Calculated properties

| Crystal | Space group | System | Method | Remark | Surface energy γ [J/m²] |
|---|---|---|---|---|---|
| Bi2Cu3LaO3S3 (101) surface | Pmmn | - | r²SCAN | perhaps lowered by a distortion | 0.7 |
| Li3VO4 | Pmn21 | (010) surface | r2SCAN+U+rVV10 | - | 0.6 |